Calculations on V3CoNi12 (P4/mmm, No. 123) with r2SCAN meta-GGA yield a site-resolved magnetic moment (Co) of 2.09 μ_B.

With r²SCAN+rVV10, we obtain for CsYbInSe3 (Cmcm, No. 63) a site-resolved magnetic moment (Yb) of 0.13 μ_B.

Calculations on Sr3Ti2VO8 (P-3m1, No. 164) with r²SCAN+U yield a volume of 14 Å^3/atom.

With r2SCAN meta-GGA, we obtain for Ta4AuAlC2 (P-6m2) a C 2p orbital occupancy per atom of 3.3 and a centroid of the occupied C 2p PDOS (EF = 0) of -5.38 eV.